Computed values

Compound  Case  Functional  Remark  ΔQ (-1/-2) [amu^½ Å]  max. atomic displacement, -1/-2 [Å]
antiferrodistortive SrTiO3  Hg(Ti), M_tot = 1 μ_B at q = -1, M_tot = 0 μ_B at q = -2  HISS  one charge is never the lowest (negative U); depends on the cell's size; may include a distortion of the host itself  3.66  0.33